Computed values

- bare Cu(111) slab, surface Cu atom (bonded to H and 9 Cu; 0.1 Å above the adsorbate-free surface's top heavy atom; one of 3 alike) beside the adsorbed product of the step BH3 → BH2* + H*, at a coverage of 1.14/nm²: RPBE ΔSCF on r2SCAN+rVV10 geometries (remark: its lab check passed, but had no case like this; the product may have lower forms) Cu 2p3/2 BE (vs. E$_{F}$, one-point calibration to experiment) 932.70 eV, binding energy offset of the copper 2p3/2 photoemission peak from the substrate's own peak -0.11 eV